Calculated properties

| Compound | Space group | Functional | Result |
|---|---|---|---|
| MgCsSbTe3 | Cmc2_1 | r²SCAN+rVV10 | mean Cs Bader volume 40.1 Å³; mean Mg Bader volume 7.4 Å³; mean Sb Bader volume 25.7 Å³; mean Te Bader volume 49.9 Å³ |
| RbSb4F13 | I4/m | r²SCAN+rVV10 | mean Rb Bader volume 22.4 Å³; mean Sb Bader volume 18.3 Å³; mean F Bader volume 14.6 Å³ |
| GaKGeS4 | P2_1 | r²SCAN+rVV10 | mean K Bader volume 22.5 Å³; mean Ga Bader volume 12.3 Å³; mean Ge Bader volume 12.7 Å³; mean S Bader volume 33.2 Å³ |
| NaCoC2O6 | R-3 | r²SCAN+U | mean Na Bader volume 8.0 Å³; mean Co Bader volume 7.3 Å³; mean C Bader volume 3.0 Å³; mean O Bader volume 12.6 Å³ |
| SnPtTb | P-62m | r2SCAN | mean Tb Bader volume 16.7 Å³; mean Pt Bader volume 26.3 Å³; mean Sn Bader volume 22.1 Å³ |
| SnInAgS4 | Imma | r2SCAN | mean Ag Bader volume 22.7 Å³; mean In Bader volume 15.2 Å³; mean Sn Bader volume 15.1 Å³; mean S Bader volume 26.4 Å³ |
| Ta2Li2O3F6 | P3_121 | r2SCAN | mean Li Bader volume 3.1 Å³; mean Ta Bader volume 9.0 Å³; mean O Bader volume 16.8 Å³; mean F Bader volume 16.2 Å³ |
| Pb3Ag2Br8 | C2/m | r²SCAN+rVV10 | mean Ag Bader volume 22.4 Å³; mean Pb Bader volume 25.4 Å³; mean Br Bader volume 37.5 Å³ |
| Bi3NF6 | Pbcm | r2SCAN | mean Bi Bader volume 18.5 Å³; mean N Bader volume 13.2 Å³; mean F Bader volume 14.2 Å³ |
| Na2YCO3F3 | Pbca | r2SCAN | mean Na Bader volume 8.4 Å³; mean Y Bader volume 11.6 Å³; mean C Bader volume 3.2 Å³; mean O Bader volume 15.2 Å³; mean F Bader volume 14.2 Å³ |
| Rh3RuLa2 | P6_3/mmc | r2SCAN | mean La Bader volume 19.5 Å³; mean Ru Bader volume 18.2 Å³; mean Rh Bader volume 18.4 Å³ |
| C8H11N3O6S | P-1 | r²SCAN+rVV10 | mean C Bader volume 8.7 Å³; mean H Bader volume 3.5 Å³; mean O Bader volume 17.3 Å³; mean N Bader volume 16.8 Å³; mean S Bader volume 5.1 Å³ |
| Ca3Rh2Ge7 | Cmmm | r2SCAN | mean Ca Bader volume 13.6 Å³; mean Rh Bader volume 21.8 Å³; mean Ge Bader volume 22.1 Å³ |
| AlPd3Sr3 | C2/m | r2SCAN | mean Sr Bader volume 21.2 Å³; mean Pd Bader volume 34.7 Å³; mean Al Bader volume 12.7 Å³ |
| GaZnCsBr4 | P2_1/m | r²SCAN+rVV10 | mean Cs Bader volume 38.4 Å³; mean Zn Bader volume 13.1 Å³; mean Ga Bader volume 25.4 Å³; mean Br Bader volume 37.6 Å³ |
| ErAl2 | Fd-3m | r2SCAN | mean Er Bader volume 17.6 Å³; mean Al Bader volume 20.6 Å³ |
| triarsenic acid (H5As3O10) | P-1 | r²SCAN+rVV10 | mean H Bader volume 1.5 Å³; mean As Bader volume 6.8 Å³; mean O Bader volume 15.0 Å³ |
| AuAg4La5 | P4/mmm | r2SCAN | mean La Bader volume 24.5 Å³; mean Ag Bader volume 30.5 Å³; mean Au Bader volume 31.6 Å³ |
| USbTe | P4/nmm | r²SCAN+rVV10 | mean U Bader volume 22.6 Å³; mean Sb Bader volume 28.6 Å³; mean Te Bader volume 35.2 Å³ |
| TcCeSi | Pnma | r2SCAN | mean Ce Bader volume 19.3 Å³; mean Tc Bader volume 19.0 Å³; mean Si Bader volume 16.6 Å³ |
| CaNi4In2 | I4/mcm | r2SCAN | mean Ca Bader volume 14.2 Å³; mean Ni Bader volume 15.0 Å³; mean In Bader volume 20.3 Å³ |
| Rh6LaSiAs3 | P-6m2 | r2SCAN | mean La Bader volume 19.2 Å³; mean Rh Bader volume 16.0 Å³; mean Si Bader volume 9.9 Å³; mean As Bader volume 15.5 Å³ |
| RbZn4AsP2 | P4/mmm | r2SCAN | mean Rb Bader volume 28.1 Å³; mean Zn Bader volume 14.2 Å³; mean As Bader volume 24.9 Å³; mean P Bader volume 30.3 Å³ |
| Zn6Ca3Ge5 | Pmmn | r2SCAN | mean Ca Bader volume 14.3 Å³; mean Zn Bader volume 16.7 Å³; mean Ge Bader volume 25.4 Å³ |